Simulation summary

Fe-Pd-Ni compound FePdNi (#44), (010) facet, film thickness 5.3 Å by BLYP → density of electronic states g(E) within roughly 0.2 eV on either side of the Fermi level 1.160 states/eV per atom, spin polarisation of the electronic states near the Fermi level -71.71 %, max. atomic spin moment ms 3.145 Bohr magnetons
MnP-type nickel monosilicide, (001) facet, film thickness 14.1 Å by RPBE → density of electronic states g(E) within roughly 0.2 eV on either side of the Fermi level 0.429 states/eV per atom